DFT results

MACE-MPA-0 (machine-learned potential) predicts that ordered In0.5Al0.5P0.25Sb0.5As0.25 (Pmm2) has a volume per atom of 29 Å3/atom.